DFT results

Ba2MnNbO6 (#15), T/K = 600 / r2SCAN+U / phonon frequency at which cumulative κ_lat reaches 50% of the total: 61 1/cm / phonon frequency at which cumulative κ_lat reaches 90% of the total: 223 1/cm
Ca3V2O3S4 (#173) / DFT-r2SCAN / average phonon frequency of the Ca atoms: 162 1/cm / average phonon frequency of the V atoms: 300 1/cm / average phonon frequency of the O atoms: 422 1/cm / average phonon frequency of the S atoms: 225 1/cm
TiGeSi (#15) / DFT-r2SCAN / max. phonon frequency: 380 1/cm / ⟨ω_ph⟩: 230 1/cm / equivalent Debye temperature for the first phonon frequency moment: 441 K / largest phonon band gap: 0 1/cm / zero-point energy: 42.7 meV per atom / gravimetric heat capacity at constant volume (298 K): 0.451 J/(g K)
BaSc2(SeO3)4 (#2) / DFT-r2SCAN / energy above the ground-state hull: 0.0 meV per atom / cohesive energy of the solid: 4.85 eV per atom / density ρ: 4.05 g/cm³